Calculated properties

Crystal, System, Functional, Remark, Energy of mixing from Sn5S7Se3 and Ge5S7Se3 as such sheets [meV/atom]
Sn₃Ge₂S₇Se₃, two-dimensional crystal, DFT-PBE, doubtful: it includes the strain energy of another functional's geometry, 20.40